Co<sub>5</sub>Ta<sub>3</sub> (space group Cmcm, no. 63) by DFT (r2SCAN) => mean Bader charge on tantalum atoms 1.13 e, mean Bader charge on cobalt atoms -0.68 e